Computed values

| compound | space group | system | functional | remark | result |
|---|---|---|---|---|---|
| InGaZnO4 quenched into the amorphous state at 270 K ps⁻¹ | - | O vacancy holding one H (charge 0; as H on metal; the missing O was bonded to 1 In, 1 Ga and 1 Zn; nearest metals Zn at 1.4 Å, Ga at 2.0 Å, In at 3.0 Å, In at 3.2 Å and Ga at 3.3 Å) | HSE06 | not checked against measurements; a learned potential made the glass; it may ionize in a larger cell | energy with respect to the mean of the two adjacent charge states (positive means this state is never stable) 2.17 eV |
| amorphous mixed oxide of indium, gallium and zinc in the atomic proportions 2:1:3 | - | Ga atom (bonded to 4 O; to 5 O without the defect; 2.48 Å from the defect) at an O vacancy (charge +2; the missing O was bonded to 2 Ga and 1 Zn; nearest metals Ga at 1.4 Å, Zn at 2.2 Å, Ga at 2.5 Å, Zn at 2.7 Å and Zn at 2.8 Å) | r2SCAN | such values missed their lab check; a learned potential made the glass; includes a lasting rearrangement of the glass | ⁷¹Ga quadrupolar coupling constant C_Q 18.5 MHz; asymmetry parameter of the nuclear quadrupole interaction 0.53 |
| alpha-cristobalite SiO2 (101) surface carrying 4.9 × 10¹⁴ single silanols/cm² | - | band of the O-H stretch of OH bonded to Hf and Si (one mode per cell) at the reacting site before the step Hf-O-H* + Zr(NMe2)4 → Hf-O-Zr(NMe2)3* + HNMe2 (earlier: HfCl4 binds at O-H and loses Cl as HCl, then H2O replaces the grafted group's Cl with OH, releasing HCl (three times)), 1.6 nm² cell | PBEsol | not checked against measurements | absolute IR intensity A per cell (E-field perpendicular to the surface) 23 km/mol |
| Al7BN8 | No. 8 | Ni_Al, an ordered alloy, on the 4b site with 4 N neighbours at a mean 1.90 Å, with the pure elements as reservoirs | HSE06 | a hybrid suits this metal reservoir poorly; not checked against measurements | formation energy at the VBM for charge state -2 10.20 eV; formation energy at the VBM for charge state -3 15.24 eV |
| a-GaZnO (Ga:Zn = 1:1) | - | O atom (bonded to 1 Ga and 2 Zn at 1.86 to 1.94 Å), defect-free, quenched sample 8 | HSE06 on r2SCAN geometries | such values missed their lab check; a learned potential made the glass | ¹⁷O C_Q 3.68 MHz |
| a-GaZnO (Ga:Zn = 2:1) | - | O atom (neighbours Ga at 1.88 Å (which has 3 O), Ga at 1.90 Å (5 O), Zn at 2.04 Å (5 O); 3.01 Å from the defect) at an O vacancy (charge +1; the missing O was bonded to 2 Ga and 1 Zn; nearest metals Ga at 1.9 Å, Zn at 2.2 Å, Ga at 2.7 Å, Ga at 3.1 Å and Ga at 3.3 Å) | HSE06 on r2SCAN geometries | not checked against measurements; a learned potential made the glass; this form is never the stable one in HSE06 | ¹⁷O isotropic hyperfine coupling constant -47.9 MHz; principal ¹⁷O hyperfine coupling constant of smallest magnitude -35.9 MHz; ¹⁷O hyperfine coupling Ayy (intermediate-magnitude principal value) -36.4 MHz; ¹⁷O HFC tensor principal value of greatest magnitude -71.6 MHz |
| HfO2 + 3.12 at.% Si + 3.12 at.% Ti (cation basis), orthorhombic Pbca, antipolar | - | stress-free, one quasi-random Hf30SiTiO64 cell | r2SCAN+rVV10 | not checked against measurements | energy relative to the polar orthorhombic Pca2_1 phase -6.0 meV per formula unit |
| amorphous mixed oxide of indium, gallium and zinc in the atomic proportions 5:1:3 | - | O atom (bonded to 2 In and 2 Zn at 2.01 to 2.23 Å), defect-free, quenched sample 5 | HSE06 on r2SCAN geometries | such values missed their lab check; a learned potential made the glass | ¹⁷O C_Q 3.07 MHz |
| gas-phase dissociative ionization e⁻ + FeCp2 → FeCp⁺ + Cp + 2 e⁻ | - | - | CCSD(T)//ωB97X-D3(BJ) | not checked against measurements; some of this molecule's thresholds have a large triples correction | thermodynamic energy threshold E_thr at 0 K 11.69 eV |
| gaseous Ga(O2CH)3 | - | name: tris(formato)gallium | binary-encounter-Bethe (BEB) theory on Hartree-Fock orbitals with an ωB97M-V threshold | not checked against measurements | electron-impact TICS at 12 eV 0.0639 Å²; electron-impact TICS at 15 eV 0.834 Å² |
| the third intermediate in the aqueous cleavage of the Ge-N bond of GeF3-NHGe(OH)3 (a cluster model of the oxidised surface of a nitride of Ge) by HF with H3O⁺ | - | 3 further explicit waters, etchant at 1 mol/L, its parts already together, associative path; at this point: adduct | B3LYP-D4/C-PCM | - | r(Ge–N_leaving) 2.036 Å; length of the new Ge-O bond 1.954 Å; angle between the newly bound group and the leaving group at the reaction center 88 ° |
| polar Pca2₁ phase of ZrO2 with 6.25 cat.% La and compensating vacancies on 1.56% of O sites | - | (001) film at 0% biaxial strain, one quasi-random Zr30La2O63 cell, uniform polarization reversal with oxygen crossing the cation planes, through Pbcm | LDA | not checked against measurements | polarization reversal barrier 126.9 meV per formula unit; energy difference between the reversed and initial states at fixed dopant positions 4.2 meV per formula unit; Psp (half the switching charge along c) 65.9 μC cm⁻² |
| cyclo[CH(SiH3)CHCHCHCH] adsorbed on a Mo/Si-terminated tetragonal MoSi2(110) slab | - | - | optB88-vdW//rev-vdW-DF2 | the same calculation in rev-vdW-DF2 missed its lab check; some starts fell apart, so it may be short-lived | E_ads (negative if bound) -2.24 eV; formation energy taking SiH4(g), CH4(g) and H2(g) as reference states 3.72 eV |
| RuTi | No. 221 | Re_Ru | RPBE on r2SCAN geometries | not checked against measurements | heat of solution of rhenium (references: bulk Re and bulk Ru) 0.48 eV |
| alpha-alumina | No. 167 | Cu_i-N_O, charge -1, spin 1/2, about C1 symmetry, nucleus: O with 3 Al at 1.82 to 1.88 Å and 1 Cu at 2.01 Å, 2.53 Å from the atom with the most spin | HSE06 | this charge is never the stable one | p-orbital spin population in the atom's PAW sphere 0.085 electrons |
| Ti substituting for Al at the coincidence interface of Al-terminated θ-CuAl2(001) with Ti(0001) | - | one solute atom per 1.08 nm², matched at 3:15 surface cells, rotated by 15°, Ti strained by 0.1% and -3.6% | PBEsol | not checked against measurements; an idealized interface, with no sites tried inside the Ti; the partner has distorted; the interface was relaxed in a higher electronic state | solute segregation energy to the energetically preferred site from a substitutional site in bulk CuAl2 (negative if bound) -0.17 eV |
| hexagonal lanthanum oxide | No. 164 | Sb_La, net spin 0 μB at charge +2 and 1 μB at charge +1, in a metastable form at charge +1 | HSE06 | one charge is never the lowest (negative U) | trap level Et − Ev (2+/+) 3.37 eV; trap depth Ec − Et (2+/+) 1.87 eV |
| Si-site-doped SiGe (F-43m) with 7.3×10²⁰ Mn atoms per cm³ (3.12% of that sublattice) | - | ordered alloy, periodic array of neutral dopants, at the undoped r2SCAN lattice, no spin-orbit coupling | HSE06 on r2SCAN geometries | not checked against measurements; the valence band edge is ill-defined | average energy above EV of the second-lowest minority-spin Mn d-derived level in the CB 3.40 eV; E_min − E_VBM of the second-lowest minority-spin Mn d level in the conduction band 3.35 eV; top of the second-lowest minority-spin Mn d level in the conduction band above the valence band edge 3.52 eV; manganese (Mn) d level filling, second-lowest minority-spin level in the conduction band 0.0 %; Mn share of the second-lowest minority-spin Mn d level in the conduction band 30 % |
| bare InAs(110) | - | etch step (*As)(*AsCl)(*Cl)2InCl → the surface without it + InCl3(g) (InCl3 leaving; once the site has reacted with 3 Cl2), 1.57 nm² cell | r2SCAN+rVV10 | - | ΔZPE of reaction with the products at infinite separation -0.03 eV |
| beta-Ga2O3 | C2/m | Mg on Ga's site next to Si on Ga's site, charge 0, at a 6-fold site of Ga and a 4-fold site of Ga, C1 symmetry, local vibrational mode: the 2nd highest of 4, mainly a stretch of O-Si | r2SCAN | - | fractional contribution to the kinetic energy of the mode from one oxygen atom located 1.65 Å from the defect silicon 0.41; mode kinetic energy fraction on the defect Si 0.36; fractional contribution to the kinetic energy of the mode from one oxygen atom located 1.66 Å from the defect silicon 0.09 |
| intermediate of the gas-phase ligand exchange Mo(N(CH3)2)4 + AlH3 → MoH(N(CH3)2)3 + AlH2(N(CH3)2) | - | singlet, with both the old and the new bonds | ωB97X-V | - | r_Al–N (bond formed during the reaction) 1.94 Å; Mayer bond order of the new Al–N bond made by the reaction 0.63 |
| antiparallel bilayer of H-WTe2 on PtS2 in AbC BaB stacking | - | sites lettered from the bottom, anions in capitals, strained to a common lattice | rev-vdW-DF2 | not checked against measurements; sensitive to the choice of valence shells | energy relative to AbC AcA stacking 25.25 meV per unit cell; interlayer spacing d (between the facing atomic planes) 3.161 Å |
| a-InZnO (In:Zn = 2:1) | - | 24 Zn atoms, defect-free, quenched sample 6 | r2SCAN | not checked against measurements; a learned potential made the glass | atom-to-atom spread (1σ) of the initial-state Zn 1s shift 0.30 eV; lowest Zn 1s core-electron binding energy (CEBE) shift from the site average in the initial-state picture -0.76 eV; highest initial-state Zn 1s binding energy minus the mean for the same atoms 0.62 eV |
| Si(110), with one H on each top Si atom | - | ordered monolayer of the alkene C14H28 (Si-H* + R-CH=CH2 → Si-CH2CH2R*, R = dodecyl), 3.19 molecules per nm², 2 per cell | rev-vdW-DF2 | this kind of calculation missed its lab check; such tilts were far too large | average angle between the molecular tails and the surface normal 55.5 ° |